1. Ag3Au4 [Immm], (015) face: DFT-r2SCAN surface energy 0.97 J/m²
2. KNaLaNbO5 [P4/nmm], (101) surface: DFT-r2SCAN surface energy 0.63 J/m²
3. ZnNiPt2O6 [R3]: DFT-r2SCAN theoretical density 9.50 g/cc, formation energy ΔE_cp relative to the most competing phases 48 meV/atom, cohesive energy 4.38 eV/atom
4. Ga27As25N2 [P1], (-111) face: DFT-r2SCAN CO2 adsorption energy ΔE_ads in the molecular state from r2SCAN -0.19 eV
5. Sr2Sb [I4/mmm]: r2SCAN+rVV10 theoretical density 4.43 g/cc, formation energy ΔE_cp relative to the most competing phases 30 meV/atom, cohesive energy 3.29 eV/atom, DOS at E_F 0.27 per eV per atom
6. Y4MgS2 [Cmcm]: DFT-PBEsol average surface energy γ_avg of the Wulff particle 0.979 J/m², fractional area of the dominant set of symmetry-equivalent faces on the Wulff polyhedron 50 %, Wulff shape flatness 1.08, elongation of the Wulff shape 1.09, sphericity of the equilibrium crystal shape 0.91, E_form (5 nm NP) -1.038 eV/atom
7. Hg7Cd24AuTe32 [P-43m]: r2SCAN+rVV10 theoretical density 6.31 g/cc, formation energy ΔE_cp relative to the most competing phases 18 meV/atom, cohesive energy 2.30 eV/atom, DOS at E_F 0.21 per eV per atom
8. IrSbS [Pca21]: DFT-HSE06 formation enthalpy -0.67 eV/atom
9. Ba2SrB18 [P4/mmm], (110) face: the study of adsorption in HSE06+D4 (starting from r2SCAN's structures) ΔE_ads of O (HSE06-D4) -2.35 eV, ΔE_ads of S (HSE06-D4) -3.20 eV, HSE06-D4 adsorption energy of O relative to that of S 0.857 eV
10. Y15ScAu16 [Fm-3m], (211) face: DFT-r2SCAN surface energy 1.13 J/m²
11. La5Mn5O16 [P1]: DFT-r2SCAN formation enthalpy -2.96 eV/atom
12. Hf2Ti3N4 [P-3m1], interstitial Ga: DFT-r2SCAN binding energy of a single interstitial Ga atom -2.25 eV, volume change on inserting one Ga atom 15.8 Å^3, change in total magnetization of the cell upon insertion of one Ga atom 0.00 Bohr magnetons
13. Mn3FeGe2 [Amm2]: DFT-r2SCAN atomic volume 13.9 Å3/atom
14. ZrIn3 [I4/mmm]: DFT-r2SCAN incompressibility 85 GPa
15. Na2Al2O(BO3)2 [P-31c]: DFT-r2SCAN theoretical density 2.54 g/cc, formation energy ΔE_cp relative to the most competing phases 10 meV/atom, cohesive energy 5.96 eV/atom; vs measured: density = 2.532 g/cm³ (trigonal, powder, calculated from X-ray cell, X-ray Rietveld refinement)
16. SrPd3In2 [P6/mmm], (20-21) surface: DFT-r2SCAN vacuum work function 3.83 eV